{"formula": "aqueous HF2⁻ + VO(OH)2-OVO(OH)2 (V2O5 cluster model), fourth transition state of V-O bond cleavage", "case": "3 further explicit waters, etchant at 1 mol/L, a path on which the metal first binds the new group; at this point: V-O breaks", "xc": "B3LYP-D4/C-PCM", "interatomic distance r(V-O) for the bond to the departing group [Å]": 2.504, "absolute value of the imaginary frequency [cm⁻¹]": 105}